{"formula": "SiCl3I adsorbed on Si-terminated HfSi(210) (axes b < c < a)", "xc": "rev-vdW-DF2", "remark": "an adsorbate has partly split", "ΔE_ZPE,ads [eV]": -0.01, "adsorbate net charge from Bader charge analysis [e]": -1.03, "ΔWF on adsorption, 1.07 nm² per adsorbate [eV]": 0.69, "harmonic ν_max of the adsorbate [cm-1]": 486}
{"formula": "wurtzite GaN with Mg on 25% of the cation sites and W on 8.33% of the cation sites", "case": "stress-free, one quasi-random Ga32Mg12W4N48 cell", "xc": "r²SCAN+rVV10", "density ρ [g/cm^3]": 5.698, "effective polar phonon frequency perpendicular to the c axis [cm-1]": 486, "effective polar-mode frequency along the c-axis [cm-1]": 471}
{"formula": "aminated monoclinic HfO2(001), with 3.8 bridging NH2 and 3.8 bridging OH per nm²", "case": "band of the antisymmetric N-H stretch of NH2 bonded to two Hf (4 modes per cell), 1.1 nm² supercell", "xc": "r²SCAN+rVV10", "d_avg of the bonds involved in the stretching mode [Å]": 1.014, "axial component of the bond's Cartesian interatomic force constant [eV/Å²]": 40.9}
{"formula": "a-Al2O3 with a surface fluorine concentration of 7.2 at./nm²", "case": "etch step *AlF + HCl(g) → *AlF-Cl + H (on 1 O) (HCl splitting its H-Cl bond), at a site with one Al that starts bonded to F at 1.78, O at 1.80, O at 1.88, O at 1.88 and O at 1.88 Å, 1.11 nm² cell", "xc": "r²SCAN+rVV10", "remark": "a surface atom is also pulled from its site; one patch of a glass that a learned potential made; one site of one small amorphous model; the surface is metastable, as it has a lower form", "length of the newly formed Al–Cl bond in the product [Å]": 2.08}
{"formula": "surface reaction CH2CCCCH2(a) → CH2CC(a) + CH2C(a) on (Sc,Si)-terminated ScSi(010) in the c < a < b axis convention", "xc": "r²SCAN+rVV10//rev-vdW-DF2", "remark": "the same calculation in rev-vdW-DF2 missed its lab check", "transition-state energy relative to the adsorbed reactant [eV]": 1.39, "transition-state energy referenced to the vapor-phase reactant [eV]": -2.25}
{"formula": "the gas-phase reaction SnCl3(OiPr) → SnCl2(OiPr) + Cl", "xc": "PBE0-D3(BJ)", "BDE at 298 K [kJ/mol]": 344.9, "reaction entropy ΔSr (298 K, 1 bar) [J/(mol K)]": 142}
{"formula": "InGaZnO4", "sg": "P2/m", "case": "Mg on Zn's site next to interstitial O, Ga and Zn ordered in rows, charge -2, atom: Mg with 6 O at 2.00 to 2.22 Å, part of the defect", "xc": "r²SCAN ΔSCF", "remark": "such values missed their lab check, which had only other elements; the frozen core may make Mg's shifts 10 to 20% too large", "Mg 2p binding energy minus that of magnesium substituting for zinc in charge state 0 [eV]": -0.83, "initial-state contribution to the Mg 2p core-level shift relative to substitutional Mg on the Zn site in charge state 0 [eV]": -0.82, "final-state relaxation contribution to the Mg 2p BE shift (reference: Mg on the Zn sublattice at charge 0) [eV]": -0.01}
{"formula": "fluorosilicate glass (SiOF) with 7% F (modelled as Si36F8O68)", "case": "reaction Si-F + H2 → Si-H + HF of one molecule with one Si-F bond, at one 1.59 Å bond picked for a low transition state, with the attacked Si bonded to F at 1.59, O at 1.61, O at 1.61 and O at 1.61 Å, and the leaving F to 1 Si, before the molecule comes", "xc": "r²SCAN+rVV10", "remark": "the glass is a bond-switching model", "net Bader charge of the silicon atom under attack [e]": 3.27, "Bader charge on the leaving F atom [e]": -0.85}
{"formula": "cubic PtSbS", "sg": "P2_13, cubic", "case": "r2SCAN-optimized geometry", "xc": "LAK + Boltzmann transport with a constant mean free path", "remark": "not checked against measurements", "transverse orbital magnetoresistance ratio averaged over three axes for field times mean free path of 100 T nm [%]": 1.6, "transverse orbital magnetoresistance ratio averaged over three axes for field times mean free path of 1000 T nm [%]": 66, "orbital contribution to the longitudinal magnetoresistance at Bλ = 100 T nm, averaged over x, y and z [%]": 0.43, "orbital contribution to the longitudinal magnetoresistance at Bλ = 1000 T nm, averaged over x, y and z [%]": 12}
{"formula": "ReCl⁺ → Cl⁺ + Re (gas phase)", "xc": "ωB97M-V//ωB97X-D3(BJ)", "remark": "not checked against measurements; includes a large, rough spin-orbit shift", "dissociation energy at 0 K [eV]": 8.23}
{"formula": "MoCl3* → MoCl2* + Cl* on the Si-terminated (10-11) surface of hexagonal MoSi2", "xc": "r²SCAN+rVV10//rev-vdW-DF2", "remark": "this method puts whole depositions too far uphill; the surface itself rearranges; a bond is so stretched that an adsorbate may be little more than its pieces", "ΔE_rxn (species adsorbed separately) [eV]": -0.90}
{"formula": "gas-phase reaction e + Ga(OH2) → Ga⁺ + H2O + 2e", "xc": "CCSD(T)//ωB97X-D3(BJ)", "remark": "not checked against measurements", "thermochemical threshold Eth(0 K) [eV]": 6.13}
{"formula": "an extra Cs atom in amorphous InGaZnO4", "case": "Fermi level at mid-gap", "xc": "r²SCAN", "remark": "not checked against measurements; a learned potential made the glass", "ground-state charge state [e]": 1}
{"formula": "Be-doped rock-salt MgO (1 Be replacing Mg in 16 formula units)", "case": "(111) film at +2% biaxial strain, space group Cm, pseudocubic axes a ≤ b ≤ c, single domain at 0 K and fixed strain", "xc": "LDA", "remark": "not checked against measurements; r2SCAN+rVV10 misses the rise in permittivity seen in real (Be,Mg)O films", "out-of-plane dielectric constant between fields of ±1 MV/cm": 10.3, "out-of-plane induced polarization at 1 MV/cm [μC cm⁻²]": 0.83, "stored energy density at an out-of-plane field of 1 MV/cm [J/cm³]": 0.41}
{"formula": "nitrogen substituted on the oxygen site at the 180° domain wall on (110) in ferroelectric Pca2_1 Hf0.5Zr0.5O2", "case": "with the tetragonal pattern reversed and the polar layers in register, cations ordered in planes that alternate along c, charge -1, defect at (0.25, 0.25, 0.25) of the non-polar parent's cell, 4-fold O site, one defect per 74 Å² of wall", "xc": "r²SCAN+rVV10", "shortest bond distance around N at the energetically preferred domain-wall site [Å]": 2.09, "QTAIM (Bader) net charge of N at its lowest-energy position at the domain wall [e]": -1.70, "shortest bond length of N in the energetically favoured domain [Å]": 2.08, "Bader atomic charge of N in the domain where it is most stable [e]": -1.70}
{"formula": "formation of the SiHCl2⁺/Br⁻ ion pair in electron collisions with free SiHCl2Br molecules", "xc": "PBE0-D3(BJ)//ωB97X-D3(BJ)", "remark": "not checked against measurements", "thermochemical threshold Eth(0 K) [eV]": 8.53}